crystal, symmetry, system, theory, result
HfInGa2, Cmcm, -, DFT (r2SCAN), volume 19.0 Å³ per atom
Al2ZrO5, Pmmn, -, DFT (r2SCAN), volume 10.7 Å³ per atom
FePd2Al4, R-3m, -, DFT (r2SCAN), largest atomic moment 1.82 μB; magnetisation 0.00 T; size of the spin polarisation at Fermi level 0.00 %; lead of parallel spins over the best other order -80.9 meV per magnetic atom
B3PS2, R3m, -, r²SCAN+rVV10, shear modulus 58 GPa; Young's modulus 137 GPa
LiYCo2Al2, Imm2, -, DFT (r2SCAN), bulk modulus 87 GPa
MgCoN, Pnma, -, DFT (PBEsol), formation energy -0.28 eV per atom
Nb6Mn6Ge3SiBAs, P3, -, DFT (r2SCAN), density 7.70 g/cm³; energy above competing phases 23 meV/atom; cohesive energy 5.12 eV/atom; states at Fermi level 0.53 per eV per atom
LiFe2Pd3Al6, P4mm, -, DFT (r2SCAN), largest atomic moment 1.46 μB; magnetisation 0.00 T; size of the spin polarisation at Fermi level 0.00 %; lead of parallel spins over the best other order -190 meV per magnetic atom
Na4MoSe5, P-1, -, DFT (r2SCAN), calculated band gap 0.35 eV
Ca3Si4, P63/m, -, DFT (r2SCAN), bulk modulus 61 GPa
NaHgAs, P-62m, -, r²SCAN+rVV10, density 7.46 g/cm³; energy above competing phases 49 meV/atom; cohesive energy 1.94 eV/atom; states at Fermi level 0.23 per eV per atom
CuHf2O5, P1, -, DFT (r2SCAN), magnetic moment 0.00 μB per atom
Mg2VO3, Fddd, -, hybrid DFT (HSE06), calculated least direct gap 3.41 eV; density 4.31 g/cm³; energy above competing phases -9 meV/atom
Cd2Ru2O7, Fd-3m, -, DFT (r2SCAN), shear modulus 90 GPa; Young's modulus 231 GPa
Ba2Ta4Se3S5, Pm, -, r²SCAN+rVV10, formation energy -1.43 eV per atom
Li6Ni2CuN3, R-3, -, DFT (r2SCAN), lead of parallel spins over the best other order -12 meV per magnetic atom
BeTiSe3, Cmcm, -, r²SCAN+rVV10, calculated band gap 0.15 eV
InRhTiO5, P21/c, -, DFT (r2SCAN), calculated band gap 1.67 eV
FeGa, P4/mmm, (211) facet, DFT (r2SCAN), work function 4.49 eV
NbPS, Immm, -, linear response in r²SCAN, electron-phonon coupling λ in r2SCAN 0.62
BaSrZrO4, C2/m, -, DFT (r2SCAN), calculated least direct gap 3.79 eV
Rb3Na2SiP3, Cmce, -, DD-RSH-CAM with spin-orbit coupling, calculated band gap 2.29 eV
Sr2Y2Se5, Cmcm, -, DFT (r2SCAN), formation energy -2.26 eV per atom
Mn2AlSn3Si3, I4mm, "double counting: fixed, bands: pbesol, kelvin: 600", "PBEsol+DMFT at 600 K with a fixed double counting, paramagnetic", "paramagnet's gap by DMFT 0.0 eV; mass enhancement by DMFT 1.16; electronic heat capacity coefficient γ by DMFT, per formula unit 11.5 mJ/(mol K²); lasting local moment by DMFT 0.21 μB; largest instantaneous local moment along one axis by DMFT 1.79 μB"